Ta3Cr3C2N4 (space group P3m1) was studied in TPSS, where its electronic density of states near the Fermi level (within about 0.4 eV) equals 0.451 states/eV per atom, its spin polarisation of the electronic states near the Fermi level equals 29.61 % and its largest local spin magnetic moment μ_spin equals 2.759 μB.
Within GGA-PBEsol, ZrFeOs2B2 (space group Cmmm) (spin spiral with a rotation angle of 120°) is found to have an electronic density of states near the Fermi level (within about 0.4 eV) of 0.753 states/eV per atom and a largest local spin magnetic moment μ_spin of 1.061 μB.
Sb3S4 (space group P63/m) was studied in r2SCAN+SOC, where its electronic density of states near the Fermi level (within about 0.4 eV) equals 0.369 states/eV per atom.
Within rVV10, C18H10F2N2Se4 (space group P-1) is found to have an electronic density of states near the Fermi level (within about 0.4 eV) of 0.109 states/eV per atom.
AuCu2GaTe4 (space group Amm2) was studied in r2SCAN+SOC, where its electronic density of states near the Fermi level (within about 0.4 eV) equals 0.423 states/eV per atom.
Within GGA-PBEsol, MgAgZn2S4 (space group Ama2) is found to have an electronic density of states near the Fermi level (within about 0.4 eV) of 0.378 states/eV per atom, a Voigt–Reuss–Hill shear modulus of 17.31 GPa, a polycrystalline Young's modulus (Hill) of 47.93 GPa, a Poisson's ratio from the Hill-averaged bulk and shear moduli of 0.385, a longitudinal acoustic velocity (polycrystalline average) of 4.853 km s⁻¹ and an isotropic aggregate V_S of 2.100 km s⁻¹.
SrCuTeO6 (space group P-31c) ((0001) plane strained biaxially by +2.4%) was studied in r²SCAN, where its electronic density of states near the Fermi level (within about 0.4 eV) equals 0.495 states/eV per atom, its E_strain equals 10.78 meV per atom and its ⟨σ_∥⟩ (tension positive) equals 5.407 GPa.
Hf2CrSi2 (space group C2/m) (spin-unpolarized) was studied in DFT-LDA, where its electronic density of states near the Fermi level (within about 0.4 eV) equals 0.749 states/eV per atom.
Within optPBE-vdW, CoAu3In3Sn (space group Pmm2) (alternating spin-up and spin-down (001) planes) is found to have an electronic density of states near the Fermi level (within about 0.4 eV) of 0.556 states/eV per atom and a largest local spin magnetic moment μ_spin of 0.721 μB.
Within r2SCAN+D3(BJ), silver(II) hexafluoroantimonate (AgSb2F12) (space group P-1) ((001) plane strained biaxially by +0.8%) (remark: doubtful: the average over energy may be far from the value at the Fermi level itself, and can even change the other way) is found to have an electronic density of states near the Fermi level (within about 0.4 eV) of 0.209 states/eV per atom.
Within LAK, Al2In4N3As3 (space group Amm2) is found to have an electronic density of states near the Fermi level (within about 0.4 eV) of 0.096 states/eV per atom.
Within GGA-PBEsol, HfScRu (space group Pmmm) (ε_[010] = -0.75%, uniaxial) is found to have an electronic density of states near the Fermi level (within about 0.4 eV) of 0.799 states/eV per atom, an E_strain of 0.503 meV per atom and a uniaxial stress (+ tensile, − compressive) of -1.145 GPa.
In5GaTe8 (space group I-4) (at 2 GPa) was studied in GGA-PBEsol, where its electronic density of states near the Fermi level (within about 0.4 eV) equals 0.265 states/eV per atom.
Within GGA-PBEsol, Ag12CuIn3 (space group P4/mmm) is found to have an electronic density of states near the Fermi level (within about 0.4 eV) of 0.295 states/eV per atom.
Within r2SCAN+SOC, Sc3Hf2ZrRu3Ir3 (space group Imm2) is found to have an electronic density of states near the Fermi level (within about 0.4 eV) of 0.282 states/eV per atom.
MnCdAl2 (space group I4/mmm) was studied in GGA-PBEsol, where its electronic density of states near the Fermi level (within about 0.4 eV) equals 0.351 states/eV per atom, its largest local spin magnetic moment μ_spin equals 2.475 μB, its magnetocrystalline anisotropy energy (positive for an easy axis) equals -0.050 meV per atom, its MCA energy density (+ easy axis, − easy plane) equals -0.523 MJ/m³ and its μ_orb of the most magnetic element equals 0.022 μB.
CoNiSi2 (space group Pmn21) was studied in AM05, where its electronic density of states near the Fermi level (within about 0.4 eV) equals 0.426 states/eV per atom.
SrCa2CuSi2O8 (space group P-3m1) was studied in GGA-PBEsol, where its electronic density of states near the Fermi level (within about 0.4 eV) equals 0.182 states/eV per atom, its spin polarisation of the electronic states near the Fermi level equals -96.17 % and its largest local spin magnetic moment μ_spin equals 0.687 μB.
AgCrF5 (space group Immm) (spins alternating (110) planes) was studied in GGA-PBEsol (remark: doubtful: the average over energy may be far from the value at the Fermi level itself, and can even change the other way), where its electronic density of states near the Fermi level (within about 0.4 eV) equals 0.631 states/eV per atom.
Within HSE12s, Fe5Ni6Ga (space group C2/m) is found to have an electronic density of states near the Fermi level (within about 0.4 eV) of 0.275 states/eV per atom, a spin polarisation of the electronic states near the Fermi level of -24.76 % and a largest local spin magnetic moment μ_spin of 3.523 μB.
VTi2Si3C6 (space group P3m1) (at 8 GPa) was studied in HSE12s, where its electronic density of states near the Fermi level (within about 0.4 eV) equals 0.179 states/eV per atom.
Mo2WCo5Ni4 (space group Pmm2) (at 2 GPa) was studied in MS2, where its electronic density of states near the Fermi level (within about 0.4 eV) equals 1.164 states/eV per atom.
Within mTASK, Sb2AsTe (space group P2/m) (ordered P2/m structure with 67% unlike-atom pairs) is found to have an electronic density of states near the Fermi level (within about 0.4 eV) of 0.476 states/eV per atom.
Within BEEF-vdW, Ag13In3 (space group Amm2) (ε_[100] = -1%, uniaxial) is found to have an electronic density of states near the Fermi level (within about 0.4 eV) of 0.305 states/eV per atom, an E_strain of 0.137 meV per atom and a uniaxial stress (+ tensile, − compressive) of -0.253 GPa.